First-principles data

## OH-terminated α-quartz SiO2(0001) with 9.7 OH nm⁻² as geminal silanols, C atom (in C8H25N4Zr; bonded to 3 H and N; one of 8 alike) of reacted Zr(NMe2)4 (turned into C8H25N4Zr (with H from the slab, on O)), adsorbate coverage of 0.70 per nm²
PBEsol ΔSCF on r²SCAN+rVV10 geometries results
remark: not checked against measurements; other products may be lower
core-level C 1s binding-energy shift (relative to C bonded to 3 H and N in gaseous Zr(NMe2)4): -0.16 eV

## clean TiN(100), C atom (in C9H17HfN2; bonded to H, 2 C and Hf; one of 5 alike) of the adsorbed product of the step HfCp(NMe2)3 → Hf(C5H5)(NMe2)2* + NMe2*, adsorbate coverage of 0.86 per nm²
PBEsol ΔSCF on r²SCAN+rVV10 geometries results
remark: not checked against measurements; the program warned about the relaxation's electronic state; the product may have lower forms
core-level C 1s binding-energy shift (relative to C bonded to H, 2 C and Hf in gaseous HfCp(NMe2)3, after adding the adsorbate-free surface's work function): -1.68 eV

## amorphous Al2O3 bearing 7.2 OH groups per square nanometer, C atom (bonded to 3 H and C; one of 3 alike) of intact adsorbed GaEt3, adsorbate coverage of 0.90 per nm²
PBEsol ΔSCF on r²SCAN+rVV10 geometries results
remark: not checked against measurements; one small patch, and a learned potential made the glass; the surface is metastable, as it has a lower form
core-level C 1s binding-energy shift (relative to C bonded to 3 H and C in gaseous GaEt3): -1.12 eV

## bare m-HfO2(001) surface, C atom (bonded to 3 H and C) of intact adsorbed acetic acid, adsorbate coverage of 0.95 per nm²
HSE06 ΔSCF on r²SCAN+rVV10 geometries results
remark: not checked against measurements; the surface is metastable, as it has a lower form; at best metastable, as a reacted form is lower; a bond of the surface opens
core-level C 1s binding-energy shift (relative to C bonded to 3 H and C in gaseous AcOH): -1.13 eV

## Ru(0001), with a quarter layer of O in hcp hollows (2×2), C atom (bonded to 3 H and Si; C-Si 1.86 Å; one of 4 alike) of intact adsorbed SiMe3(NHSiMe3), coverage 0.99 per nm²
RPBE ΔSCF on r²SCAN+rVV10 geometries results
remark: not checked against measurements; the hole is probably overscreened in this small cell
core-level C 1s binding-energy shift (relative to C bonded to 3 H and Si in gaseous SiMe3(NHSiMe3), after adding the adsorbate-free surface's work function): -0.23 eV

## Cl-terminated Si(100)-(2×1) (one Cl per dimer atom), C atom (bonded to 2 H, N and C) of intact adsorbed BuNH2, adsorbate coverage of 0.85 per nm²
PBEsol ΔSCF on r²SCAN+rVV10 geometries results
remark: not checked against measurements
core-level C 1s binding-energy shift (relative to C bonded to 2 H, N and C in gaseous BuNH2): 0.21 eV

## Si-terminated bare CoSi2(111) surface (outermost trilayer Si-Co-Si), C atom (bonded to 3 H and S) of intact adsorbed MeSH, adsorbate coverage of 0.91 per nm²
RPBE ΔSCF on r²SCAN+rVV10 geometries results
remark: not checked against measurements
core-level C 1s binding-energy shift (relative to C bonded to 3 H and S in gaseous MeSH, after adding the adsorbate-free surface's work function): -1.70 eV

## OH-terminated MgO(111) with a bridging OH density of 13.1 nm⁻², C atom (in C2H5S, which has no bond to the surface; bonded to 3 H and C) of the adsorbed product of the step OH* + EtSH → SEt* + H2O, adsorbate coverage of 1.09 per nm²
PBEsol ΔSCF on r²SCAN+rVV10 geometries results
remark: not checked against measurements; the product may have lower forms
core-level C 1s binding-energy shift (relative to C bonded to 3 H and C in gaseous EtSH): -2.70 eV

## clean AlN(10-10), C atom (bonded to 3 H and O) of intact adsorbed MeOH, adsorbate coverage of 1.08 per nm²
r²SCAN ΔSCF on r²SCAN+rVV10 geometries results
remark: not checked against measurements; at best metastable, as a reacted form is lower
core-level C 1s binding-energy shift (relative to C bonded to 3 H and O in gaseous MeOH): -0.22 eV
initial-state part of the C 1s shift (relative to C bonded to 3 H and O in gaseous MeOH): 1.46 eV
final-state (screening) part of the C 1s shift (relative to C bonded to 3 H and O in gaseous MeOH): -1.68 eV

## bare (111)-oriented copper surface, C atom (bonded to 2 O and C) of intact adsorbed tBuCOOH, adsorbate coverage of 1.14 per nm²
RPBE ΔSCF on r²SCAN+rVV10 geometries results
remark: not checked against measurements
core-level C 1s binding-energy shift (relative to C bonded to 2 O and C in gaseous tBuCOOH, after adding the adsorbate-free surface's work function): -2.34 eV

## Si0.5Ge0.5(100)-(2×1), with one H on each dimer atom, C atom (in C4F6; bonded to 2 F and C, and to Ge of the surface) of reacted hexafluorobutadiene (inserted into a surface Ge-Si bond), coverage 0.82 per nm²
r²SCAN ΔSCF on r²SCAN+rVV10 geometries results
remark: not checked against measurements; one random arrangement of the alloy; other products may be lower
core-level C 1s binding-energy shift (relative to C bonded to 2 F and C in gaseous C4F6): -2.63 eV
initial-state part of the C 1s shift (relative to C bonded to 2 F and C in gaseous C4F6): -0.57 eV
final-state (screening) part of the C 1s shift (relative to C bonded to 2 F and C in gaseous C4F6): -2.06 eV

## bare (110)-oriented tungsten surface, C atom (bonded to 2 H and 2 C; one of 2 alike) of intact adsorbed 3-hexyne, adsorbate coverage of 0.88 per nm²
PBEsol ΔSCF on r²SCAN+rVV10 geometries results
remark: not checked against measurements
core-level C 1s binding-energy shift (relative to C bonded to 2 H and 2 C in gaseous hexyne, after adding the adsorbate-free surface's work function): -1.49 eV